Calculated properties

Within PET-OMat-S (machine-learned potential), In3P2As [I-4m2, #119] is found to have an elastic stiffness constant C44 of 38.64 GPa, a ν_VRH of 0.272, an estimated Vickers hardness (empirical correlation) of 4.390 GPa, a polycrystalline longitudinal sound velocity of 4.374 km/s, a transverse acoustic velocity vT in polycrystalline form of 2.449 km/s and a ΘD (elastic) of 268.9 K.

WTiC [P3m1, #156] was studied in MACE-MPA-0 (machine-learned potential), where its elastic stiffness constant C44 equals 85.80 GPa, its ν_VRH equals 0.315, its polycrystalline longitudinal sound velocity equals 6.136 km/s, its transverse acoustic velocity vT in polycrystalline form equals 3.190 km/s and its ΘD (elastic) equals 459.4 K.

Within PET-OMAD-S (machine-learned potential), Ni2LaSi2 [I4/mmm, #139] is found to have an elastic stiffness constant C44 of 82.05 GPa, a ν_VRH of 0.289, a polycrystalline longitudinal sound velocity of 5.460 km/s, a transverse acoustic velocity vT in polycrystalline form of 2.976 km/s and a ΘD (elastic) of 393.6 K.

Within PET-OMAD-S (machine-learned potential), Al2CuAg [R3m, #160] is found to have an elastic stiffness constant C44 of 10.01 GPa, a ν_VRH of 0.404, a polycrystalline longitudinal sound velocity of 4.525 km/s, a transverse acoustic velocity vT in polycrystalline form of 1.814 km/s and a ΘD (elastic) of 248.3 K.